Calculated properties

At the SevenNet-l3i5 (machine-learned potential) level, ordered Hf2Al0.25Ga0.75 in P422, No. 89 shows a formation energy from the elements of -0.4 eV/atom.

According to DFT (PBEsol), FeCo8Se8 in Fm-3m, No. 225 has a formation energy from the elements of -0.3 eV/atom.

At the DFT (PBE) level, HfWO4 in P-1 shows a formation energy from the elements of -2.4 eV/atom.

At the BLYP level, ferroelectric LN in R3c, No. 161 (remark: doubtful: it includes the strain energy of another functional's geometry) shows a formation energy from the elements of -2.7 eV/atom. In the lab, it shows a formation enthalpy of -1365.2 kJ/mol (hexagonal, 298 K).